First-principles data

Within RPBE//rev-vdW-DF2, Mo(PF3)6 adsorbed on Mo(110) precovered with 6.8 NH per nm² (1.75 nm² cell) (remark: the same calculation in rev-vdW-DF2 missed its lab check on clean surfaces) is found to have an adsorption energy (negative if bound) of 0.32 eV and a change in adsorption energy from the clean surface (positive if weaker) of -0.06 eV.
adsorbed ZrCl₄ on bare Au(111) (coverage 0.86 per nm², intact) was studied in rev-vdW-DF2 (remark: the same calculation in r2SCAN+rVV10 missed its lab check; the real surface's reconstruction is left out), where its adsorption energy (negative if bound) equals -0.46 eV.
Within rev-vdW-DF2//r2SCAN+rVV10, Pt(MeCp)Me3 adsorbed on fluorinated rutile TiO2(110), with 5.2 terminal F and 5.2 bridging F per nm² (coverage 0.87 per nm², intact) (remark: not checked against measurements; its spin isn't that in which it was relaxed; the gap nearly closes, so it's sensitive to the cell and method; depends on the slab's thickness; the surface is metastable, as it has a lower form) is found to have an adsorption energy (negative if bound) of -0.86 eV.
Within HSE06-D3//r2SCAN+rVV10, GaEt3 adsorbed on bare Cu2O(111) (coverage 0.81 per nm², intact) (remark: not checked against measurements; partly dissociated, with a bond stretched by over 18%; at best metastable, as a reacted form is lower in r2SCAN+rVV10) is found to have an adsorption energy (negative if bound) of -2.22 eV.
CH3CH2OH adsorbed on Ru(0001) precovered with 1.3 cod per nm² (1.59 nm² cell, cod: 1,5-cyclooctadiene) was studied in r2SCAN+rVV10//rev-vdW-DF2 (remark: the same calculation in rev-vdW-DF2 missed its lab check on clean surfaces), where its adsorption energy (negative if bound) equals -0.81 eV.
Within optB88-vdW//rev-vdW-DF2, CH₃CH₂OH adsorbed on Rh(111) precovered with 2.5 Me-amd per nm² (1.57 nm² cell, Me-amd: N,N'-dimethylacetamidinate) (remark: the same calculation in rev-vdW-DF2 missed its lab check on clean surfaces) is found to have an adsorption energy (negative if bound) of -0.96 eV.
Within rev-vdW-DF2//r2SCAN+rVV10, CF₄ adsorption on fluorinated bixbyite Y₂O₃(111), bridging F coverage 3.1 nm⁻² (coverage 0.52 per nm², intact) (remark: not checked against measurements) is found to have an adsorption energy (negative if bound) of -0.31 eV.
CH3NCHC(CH2)OH adsorbed on Ni/Si-terminated NiSi(010) (axes b < a < c) was studied in r2SCAN+rVV10//rev-vdW-DF2 (remark: the same calculation in rev-vdW-DF2 missed its lab check), where its adsorption energy (negative if bound) equals -3.23 eV and its formation energy (against CH4(g), H2O(g), NH3(g) and H2(g)) equals 3.34 eV.
CF₃CHCHC(CF₃)O adsorbed on Al/Cu-terminated θ-CuAl₂ (101) slab was studied in r2SCAN+rVV10//rev-vdW-DF2 (remark: the same calculation in rev-vdW-DF2 missed its lab check; the surface itself rearranges), where its adsorption energy (negative if bound) equals -2.52 eV and its formation energy (against H2O(g), CH4(g), HF(g) and H2(g)) equals 7.85 eV.
Within optB88-vdW//rev-vdW-DF2, Al(acac)(CH₃)₂(ads) on RuAl(110) terminated by a mixed Al/Ru layer (acac: acetylacetonate) (remark: the same calculation in rev-vdW-DF2 missed its lab check) is found to have an adsorption energy (negative if bound) of -2.28 eV and a formation energy (against Al(s), CH4(g), H2O(g) and H2(g)) of 2.03 eV.
cyclo[CH(SiI₃)CHCHCHCH]* on Si/Ti-terminated C54-type TiSi₂ (131) (cell axes a < b < c) was studied in r2SCAN+rVV10//rev-vdW-DF2 (remark: the same calculation in rev-vdW-DF2 missed its lab check; some starts fell apart, so it may be short-lived), where its adsorption energy (negative if bound) equals -2.29 eV and its formation energy (against HI(g), SiH4(g), CH4(g) and H2(g)) equals 2.20 eV.
Within rev-vdW-DF2, SiH₂I₂ on the Si-terminated tetragonal MoSi₂(112) surface at an initial I coverage of 5.6 atoms/nm² (1.24 nm² cell) (remark: this method missed its lab check on clean surfaces; the surface itself rearranges; the search may have missed a lower arrangement of the layer) is found to have an adsorption energy (negative if bound) of -0.49 eV and a change in adsorption energy from the clean surface (positive if weaker) of 0.15 eV.